MgIr2In (space group Fm-3m), (110) surface, 6.7 Å film by hybrid DFT (HSE06) → calculated energy band gap 0.00 eV